First-principles data

DFT (PBEsol) predicts that Au2Pt10Zr3 (P3m1, no. 156) has an enthalpy of formation of -0.84 eV per atom.
r2SCAN meta-GGA gives TlAu6Pd(116) surface (I4/mmm, no. 139) an E_vac − E_F of 4.74 eV.